- MnFe2Ni9 [P-3m1]: DFT-PBEsol density of states within about 0.4 eV of the Fermi level 0.843 states/eV per atom, spin polarisation near the Fermi level -34.69 %, largest spin moment on one atom 3.168 μB
- Pb3HfNb2O9 [Cmmm], -1% biaxial strain in the (100) plane: DFT-PBE density of states within about 0.4 eV of the Fermi level 0.287 states/eV per atom
- InLiO [P4/mmm]: DFT-PBEsol density of states within about 0.4 eV of the Fermi level 0.165 states/eV per atom
- Sc-Mn-Al compound ScMn4Al8 [#139], +1% uniaxial strain along [100]: DFT-PBEsol density of states within about 0.4 eV of the Fermi level 0.658 states/eV per atom, energy relative to the unstrained cell 1.115 meV/atom, uniaxial stress, positive in tension 2.696 GPa
- hafnium niobium oxide Hf3NbO8 [#65]: DFT-r2SCAN (remark: doubtful) density of states within about 0.4 eV of the Fermi level 0.341 states/eV per atom
- Pd4S5F3 [#44], at 9 GPa: DFT-PBE density of states within about 0.4 eV of the Fermi level 0.598 states/eV per atom
- aluminum tantalum carbide AlTa2C3 [#63]: DFT-PBE density of states within about 0.4 eV of the Fermi level 0.194 states/eV per atom
- hafnium cobalt nickel silicide Hf6CoNi3Si6 [#8], -0.75% biaxial strain in the (001) plane: PW91 density of states within about 0.4 eV of the Fermi level 0.534 states/eV per atom